DFT results

B1WC gives GaAlAsSb in R3m a calculated largest gap near E_F of 0.546 eV and a calculated energy of the lowest unoccupied state relative to the highest occupied state of 0.546 eV.
r2SCAN meta-GGA predicts that Y2BiTe in R-3m has an average DOS within approximately ±0.4 eV of the Fermi level of 0.423 states/eV per atom.
rev-vdW-DF2 gives CdHgZnS3 in P1 a lattice parameter a of 4.109 Å, a lattice parameter b of 6.597 Å and a c-axis lattice parameter of 10.02 Å.
HSE06 hybrid DFT predicts that the (11-20) face of SrYPt2P2 in P-3m1 (6.1 Å thick film) (remark: doubtful: it includes the strain energy of another functional's geometry) has a surface energy per unit area of 1.3 J/m^2.
DFT (PBEsol) gives Zn substituting for Ga in Ti4GaC2S in P-6m2 (1 in 4) an energy of substitution of 1.0 eV.
OFR2 gives PtAu3In2 in C2/m a calculated band gap of 0.0 eV.
r2SCAN meta-GGA predicts that B substituting for Sn in Cu2ZnSnS4 in I-4 (1 in 4) has a lattice parameter a of 5.325 Å, a c-axis lattice parameter of 10.64 Å, an average distance from the dopant site to its 4 nearest neighbors of 1.984 Å and a relative change in volume per atom of -4.853 %.
DFT (PBEsol) predicts that Co substituting for Pd in PdAu3 in P63/mmc (1/6 substitution) has an average DOS within approximately ±0.4 eV of the Fermi level of 0.517 states/eV per atom, a spin polarisation near the Fermi level of -33.01 %, a total magnetic moment per cell of 2.021 Bohr magnetons and a largest atomic spin magnetic moment of 1.931 Bohr magnetons.
HSE03 gives La3InGe in Fmmm an average DOS within approximately ±0.4 eV of the Fermi level of 0.716 states/eV per atom.
r2SCAN meta-GGA predicts that Ti3MoPt in Cmcm has an average DOS within approximately ±0.2 eV of the Fermi level of 0.701 states/eV per atom.
AM05 gives PtPdAl in Pnma an average DOS within approximately ±0.4 eV of the Fermi level of 0.343 states/eV per atom.
PBEsol+DMFT gives the (111) face of Co3Pd in Pm-3m (4.1 Å thick film) a calculated band gap of 0.0 eV.
vdW-DF-cx gives Rb4Li4SeSTe2 in I4mm an E_form of -1.2 eV per atom.
PBEsol+DMFT gives PdCoSb4 in P21/c a calculated band gap of 0.0 eV.
GW (G0W0@PBE) predicts that La2SnO5 in Pbam has a calculated band gap of 3.6 eV.
SevenNet-l3i5 (machine-learned potential) predicts that Zn substituting for In in InCuHfSe3 in Cmcm (1/6 substitution) has an energy of substitution of 1.0 eV.
DFT-LDA predicts that Pb substituting for Ga in RhPtGa4 in P4/mmm (1 in 16) has an average DOS within approximately ±0.4 eV of the Fermi level of 0.465 states/eV per atom.
HSE06 hybrid DFT predicts that the (010) face of Y5ScN6 in C2/m (5.1 Å thick film) has an ionization potential of 2.6 eV.
r2SCAN meta-GGA predicts that the (10-10) face of Mg3RuRh2Sn3 in P-62m (19.5 Å thick film) has a work function φ of 4.2 eV.
PET-OMAD-S (machine-learned potential) gives S substituting for Cl in Sr2CuO2Cl2 in I4/mmm (1/10 substitution) an energy of substitution of 2.2 eV.
r2SCAN meta-GGA predicts that As substituting for Pt in Pt2Al3 in P-3m1 (1/18 substitution) has an average DOS within approximately ±0.4 eV of the Fermi level of 0.218 states/eV per atom.
r2SCAN+SOC predicts that HfMo23Ge8 in I-4m2 has an average DOS within approximately ±0.4 eV of the Fermi level of 0.472 states/eV per atom.
r2SCAN meta-GGA gives Sr4STe2Se in Cmmm a cell volume per atom of 34 Å³/atom.
BEEF-vdW predicts that the neutral Zn vacancy (site 6 of 8) in Zn2SeTe in P3m1 (48-atom supercell) (remark: doubtful) has a total magnetic moment per cell of 0.223 Bohr magnetons and a largest atomic spin magnetic moment of 0.037 Bohr magnetons.